La2Al2Ge in No. 63, (010)-oriented surface, La termination above Ge by r2SCAN → work function φ 2.16 eV
lanthanum oxytelluride in No. 139, F substituting for Te, in the growth limit that most favours this defect by r2SCAN with HSE06 band edges → formation energy with the Fermi level at midgap 0.15 eV